Compound  Space group  System  observed  Method  Remark  Result
Al$_{3}$C$_{4}$Nb$_{8}$Ru  Imm2  neutral vacancy on the niobium sublattice (site 2 of 4), 32-atom supercell, elemental reference states  -  r²SCAN  -  defect formation energy 3.7 eV
PbS$_{2}$Sn  P2$_{1}$/c  sheet, 1-layer-thick film  -  r²SCAN  -  ionization energy 4.7 eV
Zr3Rh2PdAl3  P-62m  (10-10) surface, 12.3 Å film  -  r²SCAN+SOC  -  density of states within about 0.2 eV of the Fermi level 0.669 states/eV per atom
Fr2Na3Br5  C2/m  (010) surface, 9.3 Å film  -  r²SCAN+rVV10  -  computed smallest direct gap 4.287 eV
monoclinic lanthanum niobate  -  iridium atom occupying a niobium lattice site, 1 of 4 replaced  -  PBEsol+SOC  doubtful: the moment doesn't fit the electron count, so bands are partly filled on this k-mesh  net spin moment of the cell 0.942 μB; largest spin moment on one atom 0.500 μB; largest orbital moment on one atom, in size 0.133 μB
silica  C2/c  bromine atom occupying an oxygen lattice site (site 1 of 3), 2.78% Br substitution  undoped SiO2 (phase not stated): band gap = 9.0 eV (300 K)  PBEsol  -  computed widest gap near the Fermi level 3.099 eV; computed gap between filled and empty levels 1.232 eV
C$_{2}$NbTa  I4$_{1}$/amd  -  -  PBEsol  -  energy of formation -0.7 eV/atom
TaWSe3Te  P3m1  neutral Se-on-Ta antisite (next to 6 Se), 36-atom cell, from the pure elements  -  r²SCAN  doubtful: it includes the strain energy of another functional's geometry  defect formation energy 3.7 eV
ferric arsenate  P$\bar{1}$  neutral interstitial lithium atom, 36-site supercell  -  vdW-DF2  doubtful  net spin moment of the cell 0.160 μB; largest spin moment on one atom 3.880 μB
AuMg$_{3}$Pt$_{2}$  P4/mmm  neutral vacancy on the gold sublattice, 54-site supercell  -  r²SCAN  doubtful  density of states within about 0.4 eV of the Fermi level 0.240 states/eV per atom
SnTiNb2S8  C2  Li substituting for Sn, 1 in 4  -  rVV10  -  substitution energy -1.6 eV
FeRuSi$_{2}$Y$_{2}$  P$\bar{4}$m2  lead atom occupying a silicon lattice site, 1 of 8 replaced  -  TM  doubtful: it includes the strain energy of another functional's geometry  substitution energy 2.2 eV
(010)-oriented Cd$_{5}$HgO$_{6}$ surface  C2/m  thickness t = 15.0 Å  -  LDA  -  work function 5.2 eV
YGaI4  C2/m  sheet, 2 layers  -  r²SCAN+rVV10  -  electron affinity 3.9 eV
(010)-oriented CdCu$_{2}$GeS$_{3}$Te surface  Cm  thickness t = 4.0 Å  -  HSE06  -  mean distance to the nearest neighbour 2.328 Å; distance between the film's outermost nuclei 3.518 Å; shortest distance between two atoms 2.216 Å
(101)-oriented AgSr$_{5}$Zn$_{4}$ surface  P4/mmm  thickness t = 14.9 Å  -  HISS  doubtful: it includes the strain energy of another functional's geometry  surface energy 0.7 J/m2
(010)-oriented Al$_{2}$HfIr surface  Cmcm  thickness t = 4.8 Å  -  rev-vdW-DF2  -  density of states within about 0.2 eV of the Fermi level 0.968 states/eV per atom
In$_{3}$PdZr$_{12}$  P4/mmm  -  -  PET-OMat-S (machine-learned potential)  -  shear modulus (Hill average) 31.14 GPa; Young's modulus (Hill average) 83.91 GPa; elastic constant C11 124.3 GPa; elastic constant C12 74.59 GPa; elastic constant C13 75.47 GPa; elastic constant C33 124.1 GPa
Au$_{2}$KRbS$_{2}$  Amm2  silver atom occupying a gold lattice site, 25% Ag substitution  -  M11  -  computed widest gap near the Fermi level 7.471 eV; computed gap between filled and empty levels 7.471 eV
Ba$_{2}$MgOSr  P4/mmm  neutral vacancy on the oxygen sublattice, 30-site supercell  -  LDA  -  density of states within about 0.4 eV of the Fermi level 0.821 states/eV per atom
zirconium disilicide  C2/c  tungsten atom occupying a zirconium lattice site, 1 of 10 replaced  -  r²SCAN+SOC  doubtful: it includes the strain energy of another functional's geometry  substitution energy 3.0 eV
(110)-oriented CGe$_{2}$ surface  I4$_{1}$/amd  thickness t = 11.0 Å  -  HSE06  doubtful: it includes the strain energy of another functional's geometry  surface energy 1.4 J/m2
(100)-oriented CsGaP surface  Immm  thickness t = 5.8 Å  -  HSE06  doubtful: it includes the strain energy of another functional's geometry  surface energy 0.7 J/m2
BRh$_{3}$Sn  I4/mcm  -  -  r²SCAN+SOC  -  density of states within about 0.2 eV of the Fermi level 0.360 states/eV per atom
(11$\bar{2}$0)-oriented dihafnium sulfide surface  P6$_{3}$/mmc  thickness t = 8.4 Å  -  BEEF-vdW  -  density of states within about 0.2 eV of the Fermi level 0.666 states/eV per atom
NbSbTi$_{2}$  -  (110) film, ~10 Å thick, indexed on the ordered crystal's axes, outermost Sb replaced by As  -  HSE06  -  density of states within about 0.2 eV of the Fermi level 0.611 states/eV per atom
Ge$_{13}$SiSn$_{2}$  Cm  neutral interstitial tin, 32-atom supercell, elemental reference states  -  r²SCAN  doubtful: a label or description may not fit the structure that was computed  defect formation energy 3.9 eV
BiHfMg  -  (100) film, t$_{film}$ ≈ 11 Å, surface ∥ parent {110}_tet, Cd replacing the outermost Mg  -  HISS  -  computed band gap 0.0 eV
GeHgTe  P3m1  neutral vacancy on the mercury sublattice, 27-atom supercell, elemental reference states  -  PET-OMAD-S (machine-learned potential)  -  defect formation energy 0.3 eV
CN$_{3}$Zr$_{4}$  P$\bar{3}$m1  -  -  r²SCAN+D3(BJ)-ATM  -  volume 12 Å³/atom
Cd$_{4}$Se$_{3}$Te  Amm2  antimony atom occupying a tellurium lattice site, 1 of 4 replaced  -  MS-PBEl  -  computed gap between filled and empty levels 0.000 eV
Ge$_{2}$Sn  Imma  -  -  MACE-MPA-0 (machine-learned potential)  -  energy of formation 0.0 eV/atom